Simulation summary

compound  system  theory  remark  result
an O dangling bond (backed by one Si) near the interface of amorphous SiO2 on monolayer MoS2  1.1 Å into the amorphous SiO2 from interface 1  HSE06+D3(BJ)  one site in one model; includes a wider rearrangement of the stack; the defect moves or rebonds away from this site; this method missed its lab check  transition level above valence band of monolayer MoS2 (+1/-1) 0.34 eV
S_O defect near the amorphous Al2O3/1L MoS2 interface  6.6 Å into the amorphous Al2O3 from interface 1, at a site bonded to 3 Al  HISS  one site in one model; a metastable level in HSE06; the same calculation in HSE06 missed its lab check  transition level above valence band of monolayer MoS2 (+1/0) 0.00 eV
interstitial hydrogen close to the interface of a-HfO2 on 1L MoS2  0.4 Å into the monolayer MoS2 from interface 2, bonded to 1 O at charge +1, bonded to 1 Hf at charge -1  TASK  one site in one model; a metastable level in HSE06; the same calculation in HSE06 missed its lab check  transition level above valence band of monolayer MoS2 (0/-1) 1.61 eV